Q: What does r2SCAN+rVV10 give for TiNi2Cu in Pmmn?
A: The volume is 12 Å³/atom.

Task: estimate the DFT (r2SCAN) result for indium incorporated on the antimony sublattice (In_Sb) in Gd4Sb3 in I-43d (on 1 of 12 sublattice sites).
Answer: density of states within about 0.4 eV of the Fermi level 0.420 states/eV per atom, spin polarisation near the Fermi level 69.63 %, net spin moment of the cell 122 μB and largest spin moment on one atom 7.452 μB